Computed values

| crystal | case | method | remark | segregation energy from a substitutional site in bulk Cu (negative if bound) [eV] |
|---|---|---|---|---|
| iron at the [1-10] tilt Σ11 (113) symmetric coincidence-site-lattice grain boundary in FCC Cu | segregation site: most open Cu, boundary area per solute atom = 0.85 nm² | DFT (r2SCAN) | this method missed its lab check | -0.03 |